Simulation summary

With r2SCAN+rVV10, we obtain for copper germanium telluride (Cu₂GeTe₃) in Fdd2, no. 43 a computed Eg (with SOC) of 0.00 eV.

With DFT (r2SCAN), we obtain for SrCaAl4O8 in Imm2 a modulus of elasticity in shear of 54.0 GPa, an E of 137 GPa, a Poisson coefficient of 0.26, a ρ of 3.40 g cm⁻³, a hydrostatic bulk modulus of 95.9 GPa and an A^U of 0.13.